First-principles data

- (10-10) surface of β-Si3N4 terminated by NH2 (4.5 nm⁻²) and NH (4.5 nm⁻²), etch step (*N)2Si(OH)2 + H2O(g) + H2O(g) → (*N)Si(OH)3 + *NH + H2O(g) (H2O breaking the Si-N back bond, with a second H2O as the proton's relay; once the site has reacted with 1 H2O), periodic slab with a lateral area of 1.32 nm²: transition-state theory on rev-vdW-DF2//r²SCAN+rVV10 (remark: r2SCAN+rVV10 missed its lab check on barriers) log10 of the rate constant of crossing the barrier in s⁻¹ (from the adsorbed state, 25 °C) -28.0, log10 of the rate constant of crossing the barrier in s⁻¹ (from the adsorbed state, 250 °C) -11.3, log10 of the rate constant of crossing the barrier in s⁻¹ (from the adsorbed state, 600 °C) -2.4
- C-type Sc2O3, Y–vacancy pair moving on the Sc sublattice, path: the lowest for long-range travel along one line, charge -3: r²SCAN (remark: a rival form or path lies close; not checked against measurements) migration volume (positive if pressure raises the barrier) 0.6 Å³, slope of the migration barrier with tensile biaxial strain in the (001) plane (minimum over orientations) -135 meV/%, slope of the migration barrier with tensile biaxial strain in the (001) plane (maximum over orientations) 112 meV/%, slope of the migration barrier with tensile strain under uniaxial stress along [110] (minimum over orientations) -132 meV/%, slope of the migration barrier with tensile strain under uniaxial stress along [110] (maximum over orientations) 77 meV/%
- bixbyite In2O3, Ru dopant on an In site (RuIn), 6-fold O-coordinated In site, mean distance 2.18 Å, total magnetic moment 3 μB for q = +2 and 2 μB for q = +1: HISS + one-dimensional multiphonon theory with HSE06 coupling (remark: the host also self-traps holes; the repulsion is overstated; such values missed their lab check badly, and real capture can be far faster) direct multiphonon capture cross-section at 300 K (hole capture at charge +1) 9.1e-23 cm²
- α-quartz SiO2, complex of a Mg dopant on a Si site and a F dopant on an O site (MgSi–FO), μ_tot(q = +1) = 0 μB, μ_tot(q = 0) = 1 μB: HISS (remark: it has rearranged away from the named sites; a lower electronic state was found; such values missed their lab check) vertical emission energy if radiative (electron capture at charge +1) 0.99 eV, vertical photoionization energy (hole release from charge +1) 7.98 eV
- Y-doped polar orthorhombic HfO2 (Pca2₁) with Y on 12.5% of cation sites and charge-compensating vacancies on 3.12% of O sites, (001) film with εxx = εyy = 0% in the film plane, one Hf28Y4O62 SQS supercell, homogeneous reversal via space group Pbcm, O atoms traversing the cation planes: r²SCAN+rVV10 (remark: not checked against measurements) switching barrier 183.1 meV per formula unit, energy of the reversed state relative to the start, with the dopants left in place 22.6 meV per formula unit, spontaneous polarization (half the charge switched along c) 70.0 μC/cm²
- AlN, complex of a Si dopant on an Al site and a Ca dopant on an Al site (SiAl–CaAl), charge 0, atom: N with 1 Si at 1.71 Å, 2 Al at 1.87 to 1.89 Å and 1 Ca at 2.23 Å, 1.7 Å from the defect: HSE06 ΔSCF on r²SCAN geometries (remark: such values missed their lab check) core-level N 1s binding-energy shift (relative to the perfect crystal) -0.12 eV
- zircon (ZrSiO4), F dopant on an O site (FO), charge 0, spin 1/2, about Cs symmetry, nucleus: Si with 4 O at 1.62 to 1.63 Å, 3.54 Å from the atom with the most spin: HSE (remark: this charge is never the stable one) net spin on the atom (in its Voronoi cell) 0.002 electrons, net s spin on the atom (in its PAW sphere) 0.001 electrons, net p spin on the atom (in its PAW sphere) 0.001 electrons
- HfZrO4 (space group Pc), Y on Zr's site next to interstitial H, polar orthorhombic phase, Hf and Zr in alternate (001) planes, charge +1, spin 1/2, about C1 symmetry, nucleus: Y with 8 O at 2.14 to 3.02 Å and 1 H at 2.74 Å, part of the defect, 2.4 Å from the atom with the most spin: PBEsol on HSE06 geometries (remark: a lower, rearranged state exists) net spin on the atom (in its Voronoi cell) 0.000 electrons
- Cl-substituted α-Ga2O3 (R-3c) ([Cl] = 2.6×10²¹ cm⁻³, 4.17% of O sites), periodic charge-neutral doping, pristine r2SCAN lattice constants, SOC not included: r²SCAN (remark: not checked against measurements) shift of the valence band edge on doping (aligned at the host's cores) -0.030 eV, spectral weight kept by the valence band edge 93 %, share of the valence band edge on Cl 3.3 %, shift of the conduction band edge on doping (aligned at the host's cores) 0.021 eV, spectral weight kept by the conduction band edge 97 %, share of the conduction band edge on Cl 1.8 %
- hydroxylated β-Ga2O3(010) surface (5.8 terminal OH nm⁻², 5.8 bridging OH nm⁻²), reaction O-H* + In(NMe2)3 → O-In(NMe2)2* + HNMe2 (first ligand exchange), 1.37 nm² slab cell: transition-state theory on HSE06-D3(BJ)//r²SCAN+rVV10 (remark: r2SCAN+rVV10 missed its lab check on barriers; a barrierless path may exist; a more strongly bound state lies off this path) log10 of the rate constant of crossing the barrier in s⁻¹ (from the adsorbed state, 100 °C) 10.5, log10 of the rate constant of crossing the barrier in s⁻¹ (from the adsorbed state, 200 °C) 11.2, log10 of the rate constant of crossing the barrier in s⁻¹ (from the adsorbed state, 300 °C) 11.6, log10 of the rate constant of crossing the barrier in s⁻¹ (from the adsorbed state, 400 °C) 11.9
- the product complex of the gas-phase protolysis NbH3Cl2 + H2 → NbH4Cl + HCl, singlet: r²SCAN-D4//ωB97X-D3(BJ) (remark: not checked against measurements) enthalpy at 298 K relative to the separated reactants 156.4 kJ/mol
- unsupported (110) slab of rutile TiO2 (space group P42/mnm) containing 4 cation layers, 2×1 cell (38 Å²), 1 O on each side, each exchanged for 2 Cl: HSE06 on r²SCAN+rVV10 geometries (remark: not checked against measurements; the k-mesh can miss a band edge) electron affinity (from the bulk band edge, mean of both faces) 5.49 eV